Calculated properties

formula & space group & system & method & remark & result \\
\hline
HfV$_2$In$_4$ intermetallic & I4/mmm & - & MS-PBEl & - & DOS within ~0.2 eV of E$_F$ 0.496 states/eV per atom \\
WCu$_3$ intermetallic & P6$_3$/mmc & on the lattice of WIr3 & vdW-DF2 & - & DOS within ~0.2 eV of E$_F$ 0.825 states/eV per atom \\
BaNiLiGa & R3m & - & HSE06 & - & DOS within ~0.2 eV of E$_F$ 0.615 states/eV per atom; ⟨v$_F$⟩ 4.003 10⁵ m/s \\
MnGa intermetallic & P2$_1$3 & - & MS1 & - & DOS within ~0.2 eV of E$_F$ 0.584 states/eV per atom; spin polarisation near the Fermi level -71.18 %; maximum local spin moment 3.250 μB \\
HfTi$_3$CN$_3$ & Pm$\bar{3}$m & - & HSE06 & - & DOS within ~0.2 eV of E$_F$ 0.258 states/eV per atom \\
MgAl$_5$ intermetallic & P1 & - & HSE06 & - & DOS within ~0.2 eV of E$_F$ 0.386 states/eV per atom \\
B2 PdAl & - & +1.2% biaxial strain in the (001) plane & SG4 & - & DOS within ~0.2 eV of E$_F$ 0.321 states/eV per atom; ⟨v$_F$⟩ 10.29 10⁵ m/s \\
Zr$_3$Al intermetallic & Pmmn & - & TM & doubtful: the average over energy may be far from the value at the Fermi level itself, and can even change the other way & DOS within ~0.2 eV of E$_F$ 0.905 states/eV per atom \\
TaCu5Al4 & P4/mmm & on the lattice of TaRu5Al4 & HSE06 & - & DOS within ~0.2 eV of E$_F$ 0.212 states/eV per atom \\
scandium sulfide (Sc$_3$S$_2$) & R$\bar{3}$m & +1.2% uniaxial strain along [0001] & HSE06 & - & DOS within ~0.2 eV of E$_F$ 0.571 states/eV per atom \\
Sc2HfAlN & P4/mmm & on the lattice of Sc2TiAlN & v2-sregTM & - & DOS within ~0.2 eV of E$_F$ 0.510 states/eV per atom \\
Mo6Sn2O & Fm-3m & - & SG4 & - & DOS within ~0.2 eV of E$_F$ 0.855 states/eV per atom \\
CaPt2GaSi & I4mm & - & LAK & - & DOS within ~0.2 eV of E$_F$ 0.494 states/eV per atom \\
WAlC2 & P3m1 & - & PBEsol+SOC & - & DOS within ~0.2 eV of E$_F$ 0.417 states/eV per atom \\
B11 TiAg & P4/nmm & - & PBEsol & doubtful: the average over energy may be far from the value at the Fermi level itself, and can even change the other way & DOS within ~0.2 eV of E$_F$ 0.476 states/eV per atom \\
Co$_2$Ni$_2$GeSi & P4mm & - & r²SCAN & - & DOS within ~0.2 eV of E$_F$ 0.650 states/eV per atom; spin polarisation near the Fermi level -76.04 %; maximum local spin moment 1.159 μB \\
MgYPdGa intermetallic & F$\bar{4}$3m & - & BEEF-vdW & - & DOS within ~0.2 eV of E$_F$ 0.512 states/eV per atom; ⟨v$_F$⟩ 6.172 10⁵ m/s \\
NbZr$_4$Zn$_3$ intermetallic & P4/mmm & - & r²SCAN & - & DOS within ~0.2 eV of E$_F$ 0.732 states/eV per atom \\
TiHfNiAu & P4mm & on the lattice of TiTaNiAu & LAK & - & DOS within ~0.2 eV of E$_F$ 0.597 states/eV per atom; ⟨v$_F$⟩ 3.559 10⁵ m/s \\
VPd7 & I4/mmm & +2% uniaxial strain along [110], other dimensions held & HSE06 & - & DOS within ~0.2 eV of E$_F$ 0.427 states/eV per atom; elastic strain energy 5.168 meV atom⁻¹; longitudinal stress in uniaxial tension (+) or compression (−) 5.413 GPa \\
Cu$_3$Cd intermetallic & Pm$\bar{3}$m & - & MS-B86bl & - & DOS within ~0.2 eV of E$_F$ 0.285 states/eV per atom \\
barium strontium copper arsenide (BaSrCuAs$_2$) & Cmc2$_1$ & +1.5% shear strain between [001] and [010] & HSE06 & doubtful: this method may have relaxed the cell to another structure than the given one & DOS within ~0.2 eV of E$_F$ 0.513 states/eV per atom; elastic strain energy 0.344 meV atom⁻¹; shearing stress 0.241 GPa \\
hafnium tantalum carbide (Hf$_2$TaC$_2$) & R$\bar{3}$m & on the lattice of Hf2ZrC2 & HSE06 & - & DOS within ~0.2 eV of E$_F$ 0.541 states/eV per atom \\
HfTa$_2$Ru$_3$ intermetallic & P4/mmm & on the lattice of HfZr2Ru3 & HSE06 & - & DOS within ~0.2 eV of E$_F$ 0.903 states/eV per atom \\
PtRu$_3$ intermetallic & Pm$\bar{3}$m & - & optB86b-vdW+SOC & - & DOS within ~0.2 eV of E$_F$ 1.046 states/eV per atom \\
hafnium zirconium nitride (HfZrN$_2$) & P4/mmm & - & PBEsol & - & DOS within ~0.2 eV of E$_F$ 0.308 states/eV per atom; ⟨v$_F$⟩ 10.11 10⁵ m/s; Hill-averaged shear modulus G$_H$ 164.3 GPa; VRH-averaged elastic modulus E 411.6 GPa; intraband plasma frequency ω$_p$ (isotropic average) 9.094 eV; Drude ħω_p (ab-plane component) 9.092 eV \\
L21 CrCo$_2$Al & - & +2% biaxial strain in the (001) plane, other dimensions held & rSCAN & - & DOS within ~0.2 eV of E$_F$ 0.681 states/eV per atom; ⟨v$_F$⟩ 1.933 10⁵ m/s; spin polarisation near the Fermi level 81.71 %; maximum local spin moment 1.731 μB \\
Sc$_3$NiCu$_2$ intermetallic & Cmmm & -1.5% biaxial strain in the (001) plane & r²SCAN+rVV10 & - & DOS within ~0.2 eV of E$_F$ 0.641 states/eV per atom; ⟨σ$_∥$⟩ (tension positive) -2.200 GPa \\
AuF2 & Cmce & -2% uniaxial strain along [001] & rVV10 & - & DOS within ~0.2 eV of E$_F$ 0.535 states/eV per atom; elastic strain energy 0.429 meV atom⁻¹; longitudinal stress in uniaxial tension (+) or compression (−) -0.410 GPa \\
Rh$_3$Al$_5$ intermetallic & Cmm2 & on the lattice of Ag3Al5 & LDA & - & DOS within ~0.2 eV of E$_F$ 0.517 states/eV per atom \\
Ni$_3$Sn intermetallic & P6$_3$/mmc & +1.6% biaxial strain in the (0001) plane, other dimensions held & vdW-DF3-opt1 & - & DOS within ~0.2 eV of E$_F$ 0.627 states/eV per atom; elastic strain energy 7.493 meV atom⁻¹; ⟨σ$_∥$⟩ (tension positive) 6.084 GPa \\
AuCu$_2$Sn intermetallic & Amm2 & - & r²SCAN & - & DOS within ~0.2 eV of E$_F$ 0.247 states/eV per atom \\